When Ti2CO2 (I-4m2, No. 119) (uniaxial [100] strain of +1%) is calculated with PBEsol, the c lattice constant is 11.73 angstrom, the theoretical density is 3.684 g/cm³, the average nearest-neighbor distance is 1.875 angstrom, the shortest C–X distance (X in the first shell) is 2.034 angstrom, the longest center-to-vertex distance in the C coordination polyhedron is 2.037 angstrom and the average transverse strain is -0.576 %.
When AlBN2 (P-6m2, No. 187) is calculated with PBE+D3(BJ) (remark: doubtful), the c lattice constant is 6.767 angstrom.
When 2H-WTe2 is calculated with rev-vdW-DF2 (remark: doubtful), the c lattice constant is 14.11 angstrom.
When AlGa3P3Sb (P3m1, No. 156) ((10-10) biaxial strain, ε = +3%) is calculated with PBEsol, the c lattice constant is 13.50 angstrom, the theoretical density is 4.047 g/cm³, the average nearest-neighbor distance is 2.427 angstrom, the shortest Sb–X distance (X in the first shell) is 2.588 angstrom, the longest center-to-vertex distance in the Sb coordination polyhedron is 2.704 angstrom and the lattice strain Δd/d_0 of the (10-10) planes is -1.780 %.